Calculated properties

| Crystal | Symmetry | Case | Method | Remark | Result | experimental value |
|---|---|---|---|---|---|---|
| zinc-blende GaSb | - | - | r²SCAN + Boltzmann transport (3- and 4-phonon and isotope scattering) | only informally compared with measurements | κ<sub>lat</sub>(200 K) 59.3 W/(m K); κ<sub>lat</sub>(300 K) 36.3 W/(m K); κ<sub>lat</sub>(400 K) 25.4 W/(m K); κ<sub>lat</sub>(600 K) 15.2 W/(m K) | thermal conductivity 0.35 W/(cm K) (zincblende, 300 K) |
| zinc-blende GaAs | F-43m | Ta on Ga's site, neutral, 2 unpaired electrons, 1e20 defects/cm³ | PBEsol (partly with r²SCAN force constants) + T-matrix and Boltzmann transport | the same calculation in r2SCAN missed its lab check; leaves out scattering by the defect's spin or reorientation; from a small supercell, whose images affect the defect strongly | κ<sub>lat</sub>(200 K) 29.7 W/(m K); κ<sub>lat</sub>(400 K) 16.5 W/(m K); κ<sub>lat</sub>(600 K) 11.4 W/(m K) | - |